DFT results

[DFT-HSE06] orthorhombic K4Au4Se7S (Imm2, no. 44): calculated band gap = 1.79 eV